Simulation summary

DFT (LDA) gives Cs$_2$TlScCl$_6$ (P4/mmm) a mean density of states in a window of roughly ±0.2 eV centred on E$_F$ of 0.165 states/eV per atom.
DFT (r2SCAN) predicts that Ba$_2$IrO$_4$ (I4/mmm) (+1.6% biaxial strain in the (100) plane, other dimensions held) has a mean density of states in a window of roughly ±0.2 eV centred on E$_F$ of 0.522 states/eV per atom and a mean in-plane stress (negative in compression) of 3.931 GPa.
mBEEF predicts that Ba4PtOI2 (P2/m) has a mean density of states in a window of roughly ±0.2 eV centred on E$_F$ of 0.402 states/eV per atom.
hybrid DFT (HSE06) predicts that La$_4$Fe$_4$AlGa (C2) has a mean density of states in a window of roughly ±0.2 eV centred on E$_F$ of 0.441 states/eV per atom, a spin polarisation near the Fermi level of -26.61 % and a largest local magnetic moment (spin contribution) of 3.090 μB.
r²SCAN+SOC predicts that CsFe$_2$P$_2$ (I4/mmm) (on the lattice of CsFe2As2) has a mean density of states in a window of roughly ±0.2 eV centred on E$_F$ of 0.803 states/eV per atom and a maximum magnitude of the site-projected orbital moment of 0.011 μB.
DFT (r2SCAN) predicts that Sr$_2$Zn$_3$Al$_5$ (P-4m2) (remark: doubtful) has a mean density of states in a window of roughly ±0.2 eV centred on E$_F$ of 0.325 states/eV per atom.
DFT (PBEsol) predicts that WPt$_2$Co (Cmcm) has a mean density of states in a window of roughly ±0.2 eV centred on E$_F$ of 0.896 states/eV per atom, a spin polarisation near the Fermi level of -34.66 %, a largest local magnetic moment (spin contribution) of 0.413 μB, a magnetocrystalline anisotropy energy E$_{MCA}$ (positive favors an easy axis) of -0.071 meV per atom, a magnetocrystalline anisotropy constant K (K > 0 for an easy axis) of -0.822 MJ/m³ and a M$_{orb}$ for the most magnetic atomic species of 0.014 μB.
TM predicts that TiNb2TaC4 (P2/m) (+3.6% shear strain between [100] and [010]) has a mean density of states in a window of roughly ±0.2 eV centred on E$_F$ of 0.339 states/eV per atom.
HSEsol predicts that Rh2Pt2Cu3 (C2/m) has a mean density of states in a window of roughly ±0.2 eV centred on E$_F$ of 0.622 states/eV per atom.
rVV10 gives BaCaRuBO$_6$ (F-43m) (remark: not the ground state) a mean density of states in a window of roughly ±0.2 eV centred on E$_F$ of 0.349 states/eV per atom, a spin polarisation near the Fermi level of 12.79 % and a largest local magnetic moment (spin contribution) of 1.443 μB.
optB88-vdW predicts that Si$_2$C$_3$ (Imm2) has a mean density of states in a window of roughly ±0.2 eV centred on E$_F$ of 0.131 states/eV per atom.
vdW-DF-C09 gives TiCo$_4$Pt (F-43m) a mean density of states in a window of roughly ±0.2 eV centred on E$_F$ of 1.570 states/eV per atom, a spin polarisation near the Fermi level of -72.26 % and a largest local magnetic moment (spin contribution) of 1.403 μB.
DFT (r2SCAN) predicts that ScHfSn (P4/nmm) has a mean density of states in a window of roughly ±0.2 eV centred on E$_F$ of 0.547 states/eV per atom.
v2-sregTM predicts that Hf$_3$MoN$_3$ (R3m) (at 6 GPa) has a mean density of states in a window of roughly ±0.2 eV centred on E$_F$ of 0.716 states/eV per atom.
PBEsol+D3(BJ) gives Mg2Y6N (Fm-3m) (-2.4% biaxial strain in the (001) plane, other dimensions held) a mean density of states in a window of roughly ±0.2 eV centred on E$_F$ of 1.127 states/eV per atom, a ΔE vs. the undeformed cell of 12.68 meV per atom and a mean in-plane stress (negative in compression) of -3.534 GPa.
rSCAN predicts that SrCoHgGa$_2$ (P4/mmm) has a mean density of states in a window of roughly ±0.2 eV centred on E$_F$ of 0.586 states/eV per atom.
DFT (r2SCAN) predicts that Ta$_4$CdC$_2$As (P-6m2) has a mean density of states in a window of roughly ±0.2 eV centred on E$_F$ of 0.315 states/eV per atom.
DFT (r2SCAN) predicts that Nb$_2$NiCo$_3$ (R-3m) has a mean density of states in a window of roughly ±0.2 eV centred on E$_F$ of 1.333 states/eV per atom.
WC predicts that Au$_2$CuIn$_4$ (R-3m) (on the lattice of Au2CuSn4) has a mean density of states in a window of roughly ±0.2 eV centred on E$_F$ of 0.394 states/eV per atom.
r²SCAN+D3(BJ) gives VPt$_2$S$_6$ (P-3m1) a mean density of states in a window of roughly ±0.2 eV centred on E$_F$ of 0.266 states/eV per atom, a spin polarisation near the Fermi level of 71.39 % and a largest local magnetic moment (spin contribution) of 1.381 μB.
hybrid DFT (HSE06) predicts that CaCoNiGa2 (P42/mmc) (on the lattice of CaCoNiSi2) has a mean density of states in a window of roughly ±0.2 eV centred on E$_F$ of 0.370 states/eV per atom.
DFT (LDA) gives eta-AuSn4 (Ccce) (+5.4% shear strain between [001] and [100]) a mean density of states in a window of roughly ±0.2 eV centred on E$_F$ of 0.429 states/eV per atom, a ΔE vs. the undeformed cell of 9.368 meV per atom and a tangential stress of 2.069 GPa.
DFT (LDA) gives TaP (Fm-3m) a mean density of states in a window of roughly ±0.2 eV centred on E$_F$ of 0.650 states/eV per atom, a Fermi velocity averaged over the Fermi surface of 7.420 10⁵ m/s, a G$_{Hill}$ of 85.03 GPa, a modulus of elasticity (Hill average) of 224.5 GPa, an energy difference ΔE with respect to the I41md phase of 531.3 meV per atom and an isotropic Poisson ratio (VRH) of 0.320.
DFT (r2SCAN) gives corundum-type V$_2$O$_3$ a mean density of states in a window of roughly ±0.2 eV centred on E$_F$ of 0.512 states/eV per atom, a spin polarisation near the Fermi level of 100 % and a largest local magnetic moment (spin contribution) of 1.903 μB. Experiment gives it an ordered moment of 1.2 μB (for V).
DFT (r2SCAN) gives WAu$_5$ (P-62m) (-1.2% biaxial strain in the (0001) plane) a mean density of states in a window of roughly ±0.2 eV centred on E$_F$ of 0.598 states/eV per atom, a ΔE vs. the undeformed cell of 4.960 meV per atom and a mean in-plane stress (negative in compression) of -3.839 GPa.
DFT (PBEsol) gives WRuCoAl (Pmmm) a mean density of states in a window of roughly ±0.2 eV centred on E$_F$ of 0.538 states/eV per atom, a Fermi velocity averaged over the Fermi surface of 3.913 10⁵ m/s, a spin polarisation near the Fermi level of 31.81 %, a G$_{Hill}$ of 97.00 GPa, a modulus of elasticity (Hill average) of 258.0 GPa and a largest local magnetic moment (spin contribution) of 1.221 μB.
DFT (r2SCAN) gives Pt2Ni3Pb4 (P3m1) (-2.25% biaxial strain in the (0001) plane, other dimensions held) a mean density of states in a window of roughly ±0.2 eV centred on E$_F$ of 0.476 states/eV per atom and a mean in-plane stress (negative in compression) of -6.649 GPa.
r²SCAN-L gives TaRhCoPt (Pmmm) (-1% uniaxial strain along [001]) a mean density of states in a window of roughly ±0.2 eV centred on E$_F$ of 0.332 states/eV per atom, a Fermi velocity averaged over the Fermi surface of 3.983 10⁵ m/s, a spin polarisation near the Fermi level of -63.41 % and a largest local magnetic moment (spin contribution) of 0.894 μB.
DFT (LDA) predicts that MnS2 (P63mc) (-3.6% biaxial strain in the (0001) plane) has a mean density of states in a window of roughly ±0.2 eV centred on E$_F$ of 0.653 states/eV per atom, a spin polarisation near the Fermi level of -4.45 % and a largest local magnetic moment (spin contribution) of 1.907 μB. Experimentally, unstrained MnS2 (pyrite, Pa-3) has an ordered moment of 5 μB (for Mn).
DFT (r2SCAN) gives TaW2B4 (Immm) a mean density of states in a window of roughly ±0.2 eV centred on E$_F$ of 0.292 states/eV per atom.
DFT (PBEsol) predicts that Y$_5$Cu$_4$Ga (P4/mmm) (+1.2% uniaxial strain along [001]) has a mean density of states in a window of roughly ±0.2 eV centred on E$_F$ of 0.626 states/eV per atom and an axial stress under uniaxial loading (tensile positive) of 1.213 GPa.
TASK gives PbBiTe$_3$ (P2$_1$/m) (on the lattice of GeBiTe3) a mean density of states in a window of roughly ±0.2 eV centred on E$_F$ of 0.444 states/eV per atom.